First-principles data

According to optB88-vdW, AsBaO8PTi in P3 (remark: doubtful: it includes the strain energy of another functional's geometry) has an alloy formation enthalpy from the P-3 parent compounds BaTiAs2O8 and BaTiP2O8 of 4.768 meV/atom.
At the HSE06 level, a slab cut parallel to the (101) plane of Ga3Nb5 (about 11 Å thick) shows a calculated Eg of 0.00 eV.